{"compound": "BaFeCoAs2", "space_group": "I-4m2", "system": "double counting: fixed, bands: r2scan, kelvin: 600", "method": "r²SCAN+DMFT at 600 K with a fixed double counting, paramagnetic", "DMFT bandgap Eg in the PM phase [eV]": 0.0, "DMFT long-time local moment along one axis in the paramagnetic state, maximum over sites [μ_B]": 0.71, "maximum DMFT instantaneous local moment √⟨m_z²⟩ [μ_B]": 2.04}
{"compound": "Cu3Pd(P2O7)2", "space_group": "P1", "method": "r²SCAN+rVV10", "G [GPa]": 43, "tensile modulus [GPa]": 110}
{"compound": "Ba4CoFeN4", "space_group": "Cm", "method": "r2SCAN", "remark": "the magnetic order is undecided", "maximum local moment m_max [μ_B]": 2.33, "magnetization [T]": 0.00, "E(lowest non-FM order) − E(FM) [meV per magnetic atom]": -183}
{"compound": "MnFeSnSe3", "space_group": "Cmcm", "method": "r²SCAN+rVV10", "volume [Å3/atom]": 21.6}
{"compound": "SrCaAu2As2", "space_group": "Pnnm", "method": "r2SCAN", "formation enthalpy [eV per atom]": -1.02}
{"compound": "MnCoP2", "space_group": "Pmc21", "method": "r2SCAN", "formation enthalpy [eV per atom]": -0.53}
{"compound": "Mo2PdCu", "space_group": "Pmma", "method": "r2SCAN", "mass density [g/cm3]": 10.36, "formation energy ΔEcp relative to the most competing phases [meV atom⁻¹]": 54, "crystal binding energy relative to isolated atoms [eV per atom]": 4.82, "total density of states (TDOS) at EF [per eV per atom]": 0.49}
{"compound": "Sr3La2Sb4", "space_group": "R3", "method": "r2SCAN", "total magnetic moment per atom [μB/atom]": 0.00}